formula  functional  remark  result
Sc$_4$C$_3$(110) on cubic HfO$_2$(110)  r²SCAN+rVV10 with HSE06 band edges  -  valence band offset E$_v$(Sc$_4$C$_3$) − E$_v$(HfO$_2$) 3.80 eV; conduction band offset E$_c$(Sc$_4$C$_3$) − E$_c$(HfO$_2$) -0.660 eV
Pm-3m RbHgF3(110) on R-3m CdCN2(01-12)  r²SCAN+rVV10 with HSE06 band edges  -  valence band offset E$_v$(RbHgF$_3$) − E$_v$(CdCN$_2$) -1.36 eV; conduction band offset E$_c$(RbHgF$_3$) − E$_c$(CdCN$_2$) -2.73 eV
BaCu$_2$Se$_2$(001) on CdTe(110)  r²SCAN+rVV10 with HSE06 band edges  -  valence band offset E$_v$(BaCu$_2$Se$_2$) − E$_v$(CdTe) 0.0673 eV; conduction band offset E$_c$(BaCu$_2$Se$_2$) − E$_c$(CdTe) 0.466 eV
cubic LaAlO$_3$(110) on AlSb(110)  r²SCAN+rVV10 with HSE06 band edges  -  valence band offset E$_v$(LaAlO$_3$) − E$_v$(AlSb) -3.52 eV; conduction band offset E$_c$(LaAlO$_3$) − E$_c$(AlSb) -0.206 eV
RbMnF$_3$(100) on cubic BN(100)  r²SCAN+rVV10 with HSE06 band edges  -  valence band offset E$_v$(RbMnF$_3$) − E$_v$(BN) -1.28 eV; conduction band offset E$_c$(RbMnF$_3$) − E$_c$(BN) -1.59 eV
CuScO$_2$(11$\bar{2}$2) on Si(110), lattice match 4  r²SCAN+rVV10 with HSE06 band edges  -  valence band offset E$_v$(CuScO$_2$) − E$_v$(Si) -1.05 eV; conduction band offset E$_c$(CuScO$_2$) − E$_c$(Si) 1.48 eV
R3m GeTe(11-20) on R-3m RbNdS2(10-14)  r²SCAN+rVV10 with HSE06 band edges  4f levels left out  valence band offset E$_v$(GeTe) − E$_v$(RbNdS$_2$) 1.68 eV; conduction band offset E$_c$(GeTe) − E$_c$(RbNdS$_2$) -0.692 eV
Fd-3m Mg2GeO4(111) on Pbcn MgNb2O6(100)  r²SCAN+rVV10 with HSE06 band edges  -  valence band offset E$_v$(Mg$_2$GeO$_4$) − E$_v$(MgNb$_2$O$_6$) 1.12 eV; conduction band offset E$_c$(Mg$_2$GeO$_4$) − E$_c$(MgNb$_2$O$_6$) 1.19 eV
P212121 BaSiO3(001) on C2/m Ca3V2O8(100)  r²SCAN+rVV10 with HSE06 band edges  -  valence band offset E$_v$(BaSiO$_3$) − E$_v$(Ca$_3$V$_2$O$_8$) 0.846 eV; conduction band offset E$_c$(BaSiO$_3$) − E$_c$(Ca$_3$V$_2$O$_8$) 2.30 eV
Rb$_2$S(111) on Ge(100), lattice match 2  r²SCAN+rVV10 with HSE06 band edges  -  valence band offset E$_v$(Rb$_2$S) − E$_v$(Ge) -2.17 eV; conduction band offset E$_c$(Rb$_2$S) − E$_c$(Ge) 0.116 eV
CuBSe$_2$(101) on Ge(110)  r²SCAN+rVV10 with HSE06 band edges  -  valence band offset E$_v$(CuBSe$_2$) − E$_v$(Ge) -0.833 eV; conduction band offset E$_c$(CuBSe$_2$) − E$_c$(Ge) 0.841 eV
RuS$_2$(100) on NaCl(100)  r²SCAN+rVV10 with HSE06 band edges  -  valence band offset E$_v$(RuS$_2$) − E$_v$(NaCl) 2.93 eV; conduction band offset E$_c$(RuS$_2$) − E$_c$(NaCl) -2.01 eV